Simulation summary

Within r2SCAN ΔSCF on r2SCAN+rVV10 geometries, a surface N atom (bonded to 2 Al, and to W of the adsorbate; 0.2 Å above the adsorbate-free surface's top heavy atom; one of 2 alike) beside reacted WF6 (split into F4W (on Al and N) and 2 × F (on Al)) on clean AlN(10-10) slab (adsorbate coverage of 1.08 per nm²) (remark: its lab check passed, but had no case like this; other products may be lower) is found to have a N 1s core-level binding energy (CLBE, from the surface's pre-adsorption vacuum level, aligned to one measured peak) of 401.89 eV, a N 1s binding energy shift relative to the substrate peak of 0.78 eV, a N 1s BE shift from the substrate line (initial-state part only) of 0.98 eV and a relaxation contribution to the N 1s chemical shift with respect to the substrate peak of -0.20 eV. Within LAK + Boltzmann transport with a constant mean free path, La2Ru3Ge5 (lanthanum ruthenium germanide) in Ibam (DFT-r2SCAN optimised structure, c0 < a0 < b0) (remark: the same calculation in r2SCAN missed its lab check; so anisotropic that a polycrystal's value can lie far from the mean) is found to have an apparent carrier density 1/(e·abs(⟨RH⟩)) at 295 K of 0.255 ×10²² cm⁻³ and a μH/λ at 295 K (mean free path λ in nm) of 3.09 cm² V⁻¹ s⁻¹. the gas-phase reaction Si(OMe)3(OAc) → Si(OMe)3 + OAc was studied in PBE0-D3(BJ) (remark: not checked against measurements), where its ΔH_diss(298 K) of the bond equals 496.7 kJ mol⁻¹ and its molar reaction entropy Δ_rS_m at 298 K and 1 bar equals 193 J/(mol K). the solid-to-gas transition of WSF4 (chain structure, space group Pca21, 8 formula units per primitive cell) was studied in rev-vdW-DF2 (remark: this method missed its lab check on differences between like compounds; this functional's sublimation energies depend on the pseudopotentials), where its static energy of sublimation ΔE_sub, phonons and molecular vibrations excluded equals 66.8 kJ mol⁻¹ and its ΔH_sub(298 K) equals 62.2 kJ mol⁻¹. gaseous Ru(CO)3(PMe3) (name: tricarbonyl(trimethylphosphine)ruthenium) was studied in ωB97M-V//ωB97X-D3(BJ), where its Ru 4d weight in the hole orbital created by vertical ionization equals 60 %, its C 2p weight in the hole orbital created by vertical ionization equals 16 %, its O 2p weight in the hole orbital created by vertical ionization equals 12 %, its C 2s weight in the hole orbital created by vertical ionization equals 8 % and its root-mean-square (RMS) radius of the orbital from which the electron is removed in vertical ionization equals 1.7 Å. Within ωB97M-V//r2SCAN+rVV10, the NO/m-ZrO2(-111) adsorption system, fluorinated surface with 18.0 fluorine atoms/nm² (intact molecule, surface coverage 0.75 nm^-2) (remark: not checked against measurements; the surface is metastable, as it has a lower form) is found to have a ΔE_ads (negative means binding) of -0.39 eV. a V_O filled by one H in amorphous Ga-Zn-O, Ga:Zn = 1:2 (no. of sampled sites that can trap electrons: 21, Fermi level position: CBM) was studied in DD-PBE0 (remark: a learned potential made the glass; not checked against measurements), where its share of sites most stable in charge state -1 equals 67 % and its share of sites most stable in charge state +1 equals 33 %. Within a mean-field microkinetic model on r2SCAN+rVV10//rev-vdW-DF2 (worse than guessing on published processes), the IrCl3/Si2H6 thermal ALD process for Ir on Ir(111) (doses: 10 Pa for 2 s then 100 Pa for 10 s, with 5 s purges) (remark: this model missed its lab check; some by-products' volatility is assumed; self-limited growth, with solid Ir3Si favoured) is found to have a net Ir gain per ALD cycle at a substrate temperature of 200 °C of 12 atoms/nm².